1. Mn diffusion along the Σ7(321)[$\bar{1}$11] STGB in fcc Cu: PBEsol (remark: the same calculation in r2SCAN missed its lab check) segregation energy from the energetically most favorable site in bulk copper (negative if exothermic) -0.24 eV